Compound  Case  Theory  Remark  ΔE_seg, most stable site, referenced to the like site in bulk RuAl (negative for binding) [eV]
Σ7(321)[-111] symmetric tilt GB of CsCl-type RuAl with Mn replacing Al  solute coverage of 1.0 nm⁻²  PBEsol  not checked against measurements; the solute's site lies off the boundary plane  0.00